First-principles data

Formula & Symmetry & Functional & Result \\
\hline
Sc3TeSe & P21/m & r²SCAN & maximum ρλ over the transport axes 72.2 ×10⁻¹⁶ Ω m² \\
CoPdZn2 & P4/mmm & r²SCAN & maximum ρλ over the transport axes 12.5 ×10⁻¹⁶ Ω m²; spin polarization P of the electric current 57 % \\
Ti3Ta2Mo3 & #71 & r²SCAN & maximum ρλ over the transport axes 8.36 ×10⁻¹⁶ Ω m² \\
Ba6PtAu2P & #146 & r²SCAN & maximum ρλ over the transport axes 58.1 ×10⁻¹⁶ Ω m² \\
La2Rh3AuGe4 & P-4m2 & r²SCAN & maximum ρλ over the transport axes 39.6 ×10⁻¹⁶ Ω m² \\
SrRh3Sb2 & #12 & r²SCAN & maximum ρλ over the transport axes 76.3 ×10⁻¹⁶ Ω m² \\
Sc2Ni6C & P4/mmm & r²SCAN & maximum ρλ over the transport axes 28.0 ×10⁻¹⁶ Ω m² \\
La6ZnIn2 & #189 & r²SCAN & maximum ρλ over the transport axes 47.6 ×10⁻¹⁶ Ω m²; spin polarization P of the electric current 5 % \\
MnFe2Pt & I4/mmm & r²SCAN & maximum ρλ over the transport axes 13.7 ×10⁻¹⁶ Ω m²; spin polarization P of the electric current 6 % \\
MnRuIr3 & #12 & r²SCAN & maximum ρλ over the transport axes 24.7 ×10⁻¹⁶ Ω m² \\
SiTe & #164 & r2SCAN+rVV10 & maximum ρλ over the transport axes 346 ×10⁻¹⁶ Ω m² \\
Sc3AgAl2 & #123 & r²SCAN & maximum ρλ over the transport axes 18.8 ×10⁻¹⁶ Ω m² \\
ordered Sc2AsSe0.5S0.5 & #10 & r²SCAN & maximum ρλ over the transport axes 15.7 ×10⁻¹⁶ Ω m² \\
Ba2InBi2 & #36 & r2SCAN+rVV10 & maximum ρλ over the transport axes 117 ×10⁻¹⁶ Ω m² \\
La2Ag6Zn3 & #189 & r²SCAN & maximum ρλ over the transport axes 24.9 ×10⁻¹⁶ Ω m² \\
Ta3WB4 & #6 & r²SCAN & maximum ρλ over the transport axes 16.3 ×10⁻¹⁶ Ω m² \\